{"formula": "beta-Ga2O3", "sg": "C2/m", "case": "C on O's site, threefold (two tetrahedral Ga neighbors) O site, charge +4, C relaxed off the site, like an interstitial beside a vacancy, no free-carrier scattering, 1e20 defects/cm³, averaged over directions", "xc": "r2SCAN + T-matrix and Boltzmann transport", "remark": "this method missed its lab check on dopants that give free carriers; rough, as a distortion around the defect is nearly unstable", "κ_lat at 300 K with the defects modeled as pure mass disorder [W/m-K]": 18.7}
{"formula": "ZnInGaO4", "sg": "R3m", "case": "Li on Ga's site, ordered model, charge -2, no free-carrier scattering, averaged over directions", "xc": "PBEsol (partly with r2SCAN force constants) + T-matrix and Boltzmann transport", "remark": "the same calculation in r2SCAN missed its lab check on dopants that give free carriers; the defect's scattering is probably a little low; the real, disordered material conducts heat much less well", "lattice heat conductivity for 1 × 10¹⁷ defects per cubic centimetre at 300 K [W/m-K]": 23.2, "κ_lat(300 K) at a defect concentration of 1×10¹⁸ cm⁻³ [W/m-K]": 23.2, "lattice thermal conductivity at 300 K for a defect concentration of 1 × 10¹⁹ cm⁻³ [W/m-K]": 22.7, "300 K lattice thermal conductivity at a defect density of 1E20 cm-3 [W/m-K]": 19.9, "300 K lattice thermal conductivity at a defect density of 1E21 cm-3 [W/m-K]": 12.3}
{"formula": "C", "sg": "Fd-3m", "case": "W on C's site, neutral, 2 unpaired electrons, 1e20 defects/cm³", "xc": "r2SCAN + T-matrix and Boltzmann transport", "remark": "this method missed its lab check; leaves out scattering by the defect's spin or reorientation", "300 K lattice thermal conductivity with phonon MFPs boundary-limited to 20 nm [W/m-K]": 60.6, "300 K lattice thermal conductivity with phonon MFPs boundary-limited to 100 nm [W/m-K]": 157, "300 K lattice thermal conductivity with phonon MFPs boundary-limited to 1000 nm [W/m-K]": 280}
{"formula": "3C-SiC", "sg": "F-43m", "case": "Mo on Si's site, charge +2, no free-carrier scattering, 1e20 defects/cm³", "xc": "r2SCAN + T-matrix and Boltzmann transport", "remark": "this method missed its lab check on dopants that give free carriers; the defect's scattering is probably a little low; may not be converged in the phonon mesh", "300 K lattice thermal conductivity with phonon MFPs boundary-limited to 20 nm [W/m-K]": 28.3, "300 K lattice thermal conductivity with phonon MFPs boundary-limited to 100 nm [W/m-K]": 57.7, "300 K lattice thermal conductivity with phonon MFPs boundary-limited to 1000 nm [W/m-K]": 92.1}
{"formula": "zinc-blende InAs", "sg": "F-43m", "case": "F on As's site, charge +2, F relaxed off the site, no free-carrier scattering, 1e20 defects/cm³", "xc": "PBEsol (partly with r2SCAN force constants) + T-matrix and Boltzmann transport", "remark": "the same calculation in r2SCAN missed its lab check on dopants that give free carriers; the defect's scattering is probably a little low; the host's gap nearly or wholly closes in this functional; rough, as a distortion around the defect is nearly unstable", "300 K lattice thermal conductivity with phonon MFPs boundary-limited to 20 nm [W/m-K]": 2.12, "300 K lattice thermal conductivity with phonon MFPs boundary-limited to 100 nm [W/m-K]": 3.27, "300 K lattice thermal conductivity with phonon MFPs boundary-limited to 1000 nm [W/m-K]": 4.67}
{"formula": "MgO", "case": "platinum dopant on a magnesium site, neutral charge state, spin magnetic moment 2 μ_B", "xc": "r2SCAN + T-matrix and Boltzmann transport", "remark": "this method missed its lab check; leaves out scattering by the defect's spin or reorientation", "lattice heat conductivity for 1 × 10¹⁷ defects per cubic centimetre at 300 K [W/m-K]": 53.7, "κ_lat(300 K) at a defect concentration of 1×10¹⁸ cm⁻³ [W/m-K]": 53.3, "lattice thermal conductivity at 300 K for a defect concentration of 1 × 10¹⁹ cm⁻³ [W/m-K]": 50.1, "300 K lattice thermal conductivity at a defect density of 1E20 cm-3 [W/m-K]": 37.3, "300 K lattice thermal conductivity at a defect density of 1E21 cm-3 [W/m-K]": 15.0}
{"formula": "GaAs", "case": "fluorine in an interstitial position, defect charge -1, concentration 1e20 cm⁻³, carrier-phonon scattering not included", "xc": "r2SCAN + T-matrix and Boltzmann transport", "remark": "this method missed its lab check on dopants that give free carriers; the defect's scattering is probably a little low", "300 K lattice thermal conductivity with phonon MFPs boundary-limited to 20 nm [W/m-K]": 5.57, "300 K lattice thermal conductivity with phonon MFPs boundary-limited to 100 nm [W/m-K]": 10.9, "300 K lattice thermal conductivity with phonon MFPs boundary-limited to 1000 nm [W/m-K]": 17.7}
{"formula": "BN", "sg": "F-43m", "case": "interstitial Cu, charge +1, no free-carrier scattering, 1e20 defects/cm³", "xc": "r2SCAN + T-matrix and Boltzmann transport", "remark": "this method missed its lab check on dopants that give free carriers; the defect's scattering is probably a little low; may not be converged in the phonon mesh", "lattice thermal conductivity at 300 K with defect scattering from force-constant changes only (defect mass neglected) [W/m-K]": 248}
{"formula": "zinc-blende InP", "sg": "F-43m", "case": "C on In's site, neutral, 1 unpaired electron, C relaxed off the site, 1e20 defects/cm³", "xc": "PBEsol (partly with r2SCAN force constants) + T-matrix and Boltzmann transport", "remark": "the same calculation in r2SCAN missed its lab check; leaves out scattering by the defect's spin or reorientation", "κ_lat at 300 K with the defects modeled as pure mass disorder [W/m-K]": 28.8, "κ_L (300 K, defect IFC perturbation only) [W/m-K]": 18.8}
{"formula": "AlN", "case": "lead dopant on an aluminum site, defect charge -1, concentration 1e20 cm⁻³, carrier-phonon scattering not included", "xc": "PBEsol (partly with r2SCAN force constants) + T-matrix and Boltzmann transport", "remark": "the same calculation in r2SCAN missed its lab check on dopants that give free carriers; the defect's scattering is probably a little low", "κ_L (⊥ c, 300 K) [W/m-K]": 82.2, "lattice thermal conductivity along the c axis at 300 K [W/m-K]": 89.9}
{"formula": "zinc-blende AlP", "sg": "F-43m", "case": "carbon dopant on an aluminum site, defect charge +1, concentration 1e20 cm⁻³, carrier-phonon scattering not included", "xc": "PBEsol (partly with r2SCAN force constants) + T-matrix and Boltzmann transport", "remark": "the same calculation in r2SCAN missed its lab check on dopants that give free carriers; the defect's scattering is probably a little low", "300 K lattice thermal conductivity with phonon MFPs boundary-limited to 20 nm [W/m-K]": 9.06, "300 K lattice thermal conductivity with phonon MFPs boundary-limited to 100 nm [W/m-K]": 18.2, "300 K lattice thermal conductivity with phonon MFPs boundary-limited to 1000 nm [W/m-K]": 34.6}
{"formula": "zinc-blende BP", "sg": "F-43m", "case": "Al on B's site, neutral, 1e20 defects/cm³", "xc": "PBEsol (partly with r2SCAN force constants) + T-matrix and Boltzmann transport", "remark": "the same calculation in r2SCAN missed its lab check", "κ_lat at 300 K with the defects modeled as pure mass disorder [W/m-K]": 375, "κ_L (300 K, defect IFC perturbation only) [W/m-K]": 256}